Relaxed structures from a DFT study of SiH3SiH2 adsorbed on Mo(321) precovered with 10.8 F per nm²

They can include metastable forms and reference structures, such as a clean host or a free molecule. Learned potentials proposed many of the starting structures, and made any amorphous part.

A slab (F12H5Mo66Si2), relaxed in rev-vdW-DF2 with the first 30 atoms held:
85
Lattice="9.9571 0 0 -1.9914 11.1768 0 0 0 25" pbc="T T F"
Mo 0 0 6
Mo 7.966 1.863 6
Mo 5.974 3.726 6
Mo 3.983 5.588 6
Mo 1.991 7.451 6
Mo 0 9.314 6
Mo 2.987 0.532 6.841
Mo 0.996 2.395 6.841
Mo 8.961 4.258 6.841
Mo 6.97 6.121 6.841
Mo 4.978 7.983 6.841
Mo 2.987 9.846 6.841
Mo 5.974 1.065 7.683
Mo 3.983 2.927 7.683
Mo 1.991 4.79 7.683
Mo 0 6.653 7.683
Mo 7.966 8.516 7.683
Mo 5.974 10.379 7.683
Mo 8.961 1.597 8.525
Mo 6.97 3.46 8.525
Mo 4.978 5.322 8.525
Mo 2.987 7.185 8.525
Mo 0.996 9.048 8.525
Mo -0.996 10.911 8.525
Mo 3.983 0.266 9.366
Mo 1.991 2.129 9.366
Mo 0 3.992 9.366
Mo 7.966 5.854 9.366
Mo 5.974 7.717 9.366
Mo 3.983 9.58 9.366
Mo 6.981 0.802 10.214
Mo 4.993 2.673 10.226
Mo 3.014 4.529 10.228
Mo 1.029 6.404 10.203
Mo -0.983 8.248 10.197
Mo 6.979 10.118 10.21
Mo 2.016 8.79 11.025
Mo 0.049 1.318 11.093
Mo 8.011 3.162 11.084
Mo 6.009 5.044 11.113
Mo 4.033 6.908 11.072
Mo 0.033 10.63 11.065
Mo 5.006 9.316 11.846
Mo 4.977 0.007 11.886
Mo 3.017 1.859 11.89
Mo 1.015 3.743 11.852
Mo -0.974 5.586 11.871
Mo 6.986 7.454 11.892
Mo 7.91 0.412 12.74
Mo 1.983 6.071 12.689
Mo 0.03 7.933 12.749
Mo 7.949 9.73 12.716
Mo 5.923 2.341 12.787
Mo 3.99 4.181 12.788
Mo 0.983 1.171 13.534
Mo 8.951 2.984 13.493
Mo 7.087 4.871 13.461
Mo 3.038 8.546 13.478
Mo 4.905 6.723 13.589
Mo 1.058 10.419 13.603
Mo 8.09 7.203 14.345
Mo 5.951 9.016 14.35
Mo 3.912 1.531 14.394
Mo 1.934 3.354 14.359
Mo 0.066 5.361 14.375
Mo 4.026 10.916 14.357
F 9.025 1.217 14.647
F 7.078 3.11 14.647
F -1.062 10.547 14.576
F 3.982 5.175 14.712
F 6.314 5.923 15.13
Si 1.129 7.876 15.082
H 2.842 7.968 15.217
H 1.274 6.334 15.482
F 1.235 11.025 15.601
F 5.468 1.101 15.772
F 7.249 8.411 15.828
F 3.13 2.684 15.91
F 0.874 4.134 15.924
F 5.194 10.165 15.891
F 8.854 6.141 15.964
Si 0.646 8.615 17.296
H -0.557 9.489 17.303
H 1.858 9.34 17.771
H 0.424 7.391 18.117

A slab (F12H5Mo66Si2), relaxed in rev-vdW-DF2 with the first 30 atoms held:
85
Lattice="9.9571 0 0 -1.9914 11.1768 0 0 0 25" pbc="T T F"
Mo 0 0 6
Mo 7.966 1.863 6
Mo 5.974 3.726 6
Mo 3.983 5.588 6
Mo 1.991 7.451 6
Mo 0 9.314 6
Mo 2.987 0.532 6.841
Mo 0.996 2.395 6.841
Mo 8.961 4.258 6.841
Mo 6.97 6.121 6.841
Mo 4.978 7.983 6.841
Mo 2.987 9.846 6.841
Mo 5.974 1.065 7.683
Mo 3.983 2.927 7.683
Mo 1.991 4.79 7.683
Mo 0 6.653 7.683
Mo 7.966 8.516 7.683
Mo 5.974 10.379 7.683
Mo 8.961 1.597 8.525
Mo 6.97 3.46 8.525
Mo 4.978 5.322 8.525
Mo 2.987 7.185 8.525
Mo 0.996 9.048 8.525
Mo -0.996 10.911 8.525
Mo 3.983 0.266 9.366
Mo 1.991 2.129 9.366
Mo 0 3.992 9.366
Mo 7.966 5.854 9.366
Mo 5.974 7.717 9.366
Mo 3.983 9.58 9.366
Mo 6.988 0.799 10.211
Mo 4.998 2.67 10.225
Mo 3.01 4.532 10.221
Mo 1.015 6.405 10.221
Mo -0.981 8.257 10.19
Mo 6.985 10.115 10.212
Mo 2.021 8.775 11.029
Mo 0.052 1.323 11.088
Mo 8.011 3.17 11.095
Mo 6.017 5.037 11.107
Mo 4.027 6.891 11.054
Mo 0.033 10.622 11.065
Mo 3.015 1.852 11.888
Mo 1.021 3.752 11.858
Mo -0.965 5.589 11.861
Mo 6.978 7.453 11.889
Mo 5.013 9.306 11.853
Mo 2.989 11.175 11.873
Mo 7.935 0.408 12.744
Mo 5.934 2.282 12.745
Mo 2.026 6.048 12.748
Mo 7.949 9.74 12.722
Mo 3.974 4.167 12.785
Mo 0.029 7.902 12.76
Mo 3.008 8.549 13.443
Mo 0.987 1.181 13.521
Mo 8.952 2.985 13.493
Mo 7.035 4.862 13.513
Mo 5.019 6.714 13.579
Mo 1.048 10.39 13.598
Mo 8.051 7.182 14.329
Mo 4.039 10.89 14.349
Mo 3.919 1.527 14.371
Mo 1.939 3.359 14.381
Mo 0.04 5.337 14.387
Mo 5.901 8.967 14.359
F 5.069 4.878 14.623
F -1.025 10.547 14.556
F 9.036 1.227 14.653
F 7.093 3.106 14.651
Si 1.122 7.86 15.099
H 2.757 8.12 15.237
H 1.263 6.314 15.496
F 5.119 7.333 15.564
F 1.272 11.009 15.588
F 5.486 1.111 15.736
F 7.441 8.508 15.755
F 3.173 2.721 15.899
F 0.864 4.108 15.946
F 5.178 10.172 15.892
F 8.783 6.106 15.96
Si 0.609 8.601 17.309
H -0.526 9.559 17.3
H 1.861 9.231 17.818
H 0.283 7.383 18.104

A slab (F12H5Mo66Si2), relaxed in rev-vdW-DF2 with the first 30 atoms held:
85
Lattice="9.9571 0 0 -1.9914 11.1768 0 0 0 25" pbc="T T F"
Mo 0 0 6
Mo 7.966 1.863 6
Mo 5.974 3.726 6
Mo 3.983 5.588 6
Mo 1.991 7.451 6
Mo 0 9.314 6
Mo 2.987 0.532 6.841
Mo 0.996 2.395 6.841
Mo 8.961 4.258 6.841
Mo 6.97 6.121 6.841
Mo 4.978 7.983 6.841
Mo 2.987 9.846 6.841
Mo 5.974 1.065 7.683
Mo 3.983 2.927 7.683
Mo 1.991 4.79 7.683
Mo 0 6.653 7.683
Mo 7.966 8.516 7.683
Mo 5.974 10.379 7.683
Mo 8.961 1.597 8.525
Mo 6.97 3.46 8.525
Mo 4.978 5.322 8.525
Mo 2.987 7.185 8.525
Mo 0.996 9.048 8.525
Mo -0.996 10.911 8.525
Mo 3.983 0.266 9.366
Mo 1.991 2.129 9.366
Mo 0 3.992 9.366
Mo 7.966 5.854 9.366
Mo 5.974 7.717 9.366
Mo 3.983 9.58 9.366
Mo 6.985 0.797 10.228
Mo 4.995 2.679 10.219
Mo 3.011 4.539 10.214
Mo 1.024 6.401 10.202
Mo -0.984 8.247 10.188
Mo 6.984 10.114 10.22
Mo 2.024 8.782 11.012
Mo 0.046 1.319 11.097
Mo 8.016 3.16 11.075
Mo 6.002 5.048 11.121
Mo 4.032 6.898 11.07
Mo 0.032 10.632 11.075
Mo 4.994 0.017 11.86
Mo 3.01 1.883 11.855
Mo 1.018 3.741 11.861
Mo -0.972 5.586 11.867
Mo 6.974 7.452 11.925
Mo 5.007 9.297 11.881
Mo 1.992 6.073 12.692
Mo 0.01 7.929 12.732
Mo 7.961 9.748 12.731
Mo 7.932 0.409 12.75
Mo 5.928 2.321 12.791
Mo 3.986 4.191 12.792
Mo 7.107 4.837 13.446
Mo 2.975 8.573 13.438
Mo 8.963 2.985 13.495
Mo 0.981 10.459 13.48
Mo 1.003 1.169 13.551
Mo 4.888 6.675 13.716
Mo 8.098 7.232 14.334
Mo 3.952 1.538 14.38
Mo 1.941 3.38 14.354
Mo 0.083 5.374 14.386
Mo 5.867 8.989 14.361
Mo 3.941 10.881 14.375
F 9.047 1.222 14.651
F 7.072 3.079 14.656
F -0.916 10.597 14.688
F 4.036 5.038 14.766
F 6.424 5.794 15.13
Si 1.055 7.957 15.064
H 2.677 8.241 15.233
H 1.207 6.465 15.565
F 4.843 7.591 15.611
F 7.372 8.52 15.764
F 5.126 0.808 15.914
F 3.11 2.599 15.91
F 0.955 4.211 15.939
F 5.19 10.274 15.866
F 8.859 6.153 15.957
H 0.814 10.476 16.938
Si 0.595 9.011 17.142
H -0.783 8.743 17.625
H 1.624 8.486 18.086

A slab (F12H5Mo66Si2), relaxed in rev-vdW-DF2 with the first 30 atoms held:
85
Lattice="9.9571 0 0 -1.9914 11.1768 0 0 0 25" pbc="T T F"
Mo 0 0 6
Mo 7.966 1.863 6
Mo 5.974 3.726 6
Mo 3.983 5.588 6
Mo 1.991 7.451 6
Mo 0 9.314 6
Mo 2.987 0.532 6.841
Mo 0.996 2.395 6.841
Mo 8.961 4.258 6.841
Mo 6.97 6.121 6.841
Mo 4.978 7.983 6.841
Mo 2.987 9.846 6.841
Mo 5.974 1.065 7.683
Mo 3.983 2.927 7.683
Mo 1.991 4.79 7.683
Mo 0 6.653 7.683
Mo 7.966 8.516 7.683
Mo 5.974 10.379 7.683
Mo 8.961 1.597 8.525
Mo 6.97 3.46 8.525
Mo 4.978 5.322 8.525
Mo 2.987 7.185 8.525
Mo 0.996 9.048 8.525
Mo -0.996 10.911 8.525
Mo 3.983 0.266 9.366
Mo 1.991 2.129 9.366
Mo 0 3.992 9.366
Mo 7.966 5.854 9.366
Mo 5.974 7.717 9.366
Mo 3.983 9.58 9.366
Mo 6.973 0.803 10.214
Mo 4.992 2.679 10.221
Mo 3.013 4.528 10.225
Mo 1.031 6.391 10.203
Mo -0.984 8.249 10.188
Mo 6.982 10.123 10.212
Mo 2.024 8.785 11.005
Mo 0.035 1.312 11.078
Mo 8.016 3.164 11.081
Mo 6.014 5.041 11.12
Mo 4.039 6.908 11.068
Mo 0.027 10.646 11.084
Mo 5.009 9.323 11.848
Mo 4.987 0.008 11.863
Mo 2.991 1.878 11.884
Mo 1.016 3.711 11.906
Mo -0.966 5.589 11.868
Mo 6.994 7.451 11.889
Mo 7.908 0.413 12.74
Mo 1.99 6.065 12.689
Mo 0.03 7.933 12.723
Mo 7.973 9.735 12.729
Mo 5.923 2.323 12.79
Mo 3.97 4.204 12.777
Mo 8.935 2.98 13.485
Mo 7.114 4.865 13.46
Mo 3.025 8.56 13.459
Mo 1.013 10.442 13.492
Mo 4.911 6.744 13.583
Mo 1.047 1.116 13.656
Mo 8.108 7.216 14.345
Mo 5.944 9.016 14.34
Mo 4.029 1.576 14.372
Mo 1.886 3.369 14.389
Mo 0.101 5.392 14.404
Mo 3.953 10.88 14.381
F 8.932 1.161 14.569
F 7.048 3.112 14.669
F 4.07 5.216 14.701
F -0.974 10.464 14.665
Si 1.103 7.972 15.047
F 6.365 5.951 15.113
H 2.823 8.009 15.202
F 1.246 1.72 15.62
H 1.17 6.507 15.603
F 3.471 2.91 15.779
F 7.248 8.429 15.819
F 5.192 0.832 15.924
F 5.14 10.124 15.893
F 1.022 4.338 15.969
F 8.844 6.152 15.97
H 0.862 10.582 16.822
Si 0.659 9.124 17.079
H -0.724 8.86 17.556
H 1.68 8.64 18.054

A slab (F12H5Mo66Si2), relaxed in rev-vdW-DF2 with the first 30 atoms held:
85
Lattice="9.9571 0 0 -1.9914 11.1768 0 0 0 25" pbc="T T F"
Mo 0 0 6
Mo 7.966 1.863 6
Mo 5.974 3.726 6
Mo 3.983 5.588 6
Mo 1.991 7.451 6
Mo 0 9.314 6
Mo 2.987 0.532 6.841
Mo 0.996 2.395 6.841
Mo 8.961 4.258 6.841
Mo 6.97 6.121 6.841
Mo 4.978 7.983 6.841
Mo 2.987 9.846 6.841
Mo 5.974 1.065 7.683
Mo 3.983 2.927 7.683
Mo 1.991 4.79 7.683
Mo 0 6.653 7.683
Mo 7.966 8.516 7.683
Mo 5.974 10.379 7.683
Mo 8.961 1.597 8.525
Mo 6.97 3.46 8.525
Mo 4.978 5.322 8.525
Mo 2.987 7.185 8.525
Mo 0.996 9.048 8.525
Mo -0.996 10.911 8.525
Mo 3.983 0.266 9.366
Mo 1.991 2.129 9.366
Mo 0 3.992 9.366
Mo 7.966 5.854 9.366
Mo 5.974 7.717 9.366
Mo 3.983 9.58 9.366
Mo 6.987 0.813 10.198
Mo 4.992 2.68 10.202
Mo 3.002 4.527 10.217
Mo 1.009 6.387 10.222
Mo -0.978 8.241 10.198
Mo 6.978 10.121 10.221
Mo 2.029 8.787 11.017
Mo 0.05 10.629 11.041
Mo 0.03 1.348 11.083
Mo 8.012 3.177 11.078
Mo 6.001 5.065 11.068
Mo 4.027 6.917 11.053
Mo 5.004 9.343 11.836
Mo 4.997 0.002 11.861
Mo 2.97 1.891 11.903
Mo 8.962 5.566 11.943
Mo 6.987 7.428 11.903
Mo 0.998 3.724 11.965
Mo 5.922 2.371 12.708
Mo 2.002 6.11 12.693
Mo 7.95 9.836 12.691
Mo 7.963 0.494 12.766
Mo 4.01 4.223 12.753
Mo -0.018 7.984 12.766
Mo 1.078 1.061 13.467
Mo 7.027 4.774 13.534
Mo 4.988 6.784 13.535
Mo 3.038 8.577 13.475
Mo 1.035 10.438 13.478
Mo 8.814 2.9 13.619
Mo 8.053 7.29 14.34
Mo 5.981 9.045 14.338
Mo 3.985 10.933 14.347
Mo 4.067 1.58 14.354
Mo 2.084 3.596 14.45
Mo 0.215 5.487 14.407
F 8.153 1.226 14.768
F 3.709 4.845 14.81
F 0.497 2.285 15.076
F 6.085 5.859 15.109
Si 1.097 8.087 15.095
F -0.254 11.026 15.094
F 7.804 3.774 15.216
H 2.793 7.988 15.213
H 1.087 6.609 15.627
F 5.184 0.812 15.916
F 3.159 2.533 15.917
F 8.8 6.211 15.908
F 7.224 8.438 15.861
F 5.119 10.079 15.878
F 1.173 4.525 16.027
Si 0.673 9.044 17.23
H 1.437 10.321 17.307
H -0.784 9.257 17.431
H 1.21 8.062 18.217

A slab (F12H5Mo66Si2), relaxed in rev-vdW-DF2 with the first 30 atoms held:
85
Lattice="9.9571 0 0 -1.9914 11.1768 0 0 0 25" pbc="T T F"
Mo 0 0 6
Mo 7.966 1.863 6
Mo 5.974 3.726 6
Mo 3.983 5.588 6
Mo 1.991 7.451 6
Mo 0 9.314 6
Mo 2.987 0.532 6.841
Mo 0.996 2.395 6.841
Mo 8.961 4.258 6.841
Mo 6.97 6.121 6.841
Mo 4.978 7.983 6.841
Mo 2.987 9.846 6.841
Mo 5.974 1.065 7.683
Mo 3.983 2.927 7.683
Mo 1.991 4.79 7.683
Mo 0 6.653 7.683
Mo 7.966 8.516 7.683
Mo 5.974 10.379 7.683
Mo 8.961 1.597 8.525
Mo 6.97 3.46 8.525
Mo 4.978 5.322 8.525
Mo 2.987 7.185 8.525
Mo 0.996 9.048 8.525
Mo -0.996 10.911 8.525
Mo 3.983 0.266 9.366
Mo 1.991 2.129 9.366
Mo 0 3.992 9.366
Mo 7.966 5.854 9.366
Mo 5.974 7.717 9.366
Mo 3.983 9.58 9.366
Mo 6.978 0.796 10.21
Mo 4.982 2.667 10.207
Mo 2.995 4.54 10.216
Mo 1.013 6.4 10.225
Mo -0.971 8.252 10.192
Mo 6.988 10.112 10.185
Mo 0.024 1.339 11.028
Mo 7.994 3.197 11.027
Mo 6.001 5.039 11.076
Mo 4.02 6.904 11.075
Mo 2.03 8.768 11.113
Mo 0.055 10.623 11.071
Mo 4.982 -0.001 11.935
Mo 3.023 1.86 11.853
Mo 1.035 3.729 11.911
Mo -0.98 5.58 11.874
Mo 6.975 7.461 11.86
Mo 4.977 9.306 11.906
Mo 7.984 0.476 12.692
Mo 6.008 2.357 12.695
Mo 7.945 9.801 12.693
Mo 3.996 4.222 12.768
Mo 2.002 6.084 12.789
Mo -0.03 7.939 12.765
Mo 1.06 1.029 13.45
Mo 6.998 4.904 13.526
Mo 5.086 6.694 13.495
Mo 3 8.5 13.547
Mo 8.931 3.002 13.568
Mo 0.933 10.389 13.667
H 7.464 1.054 14.345
Mo 3.939 1.63 14.335
Mo 1.861 3.408 14.33
Mo 8.025 7.186 14.325
Mo -0.028 5.312 14.371
Mo 6.072 9.144 14.388
H 7.44 10.382 14.377
Mo 4.078 11.051 14.374
F 6.961 3.152 14.647
F 2.198 6.924 14.732
F 0.175 8.755 14.779
F 3.83 3.769 15.03
F 5.778 5.523 15.132
F 4.507 7.854 15.156
F 2.551 9.711 15.219
Si -0.102 1.879 15.526
Si 1.973 0.545 15.753
F 5.409 1.192 15.8
F 1.236 4.644 15.89
F -0.854 6.357 15.913
F 7.203 8.247 15.892
F 5.308 10.302 15.916
H 3.114 1.574 16.125
H 9.276 1.61 16.885
H -0.211 11.014 17.056
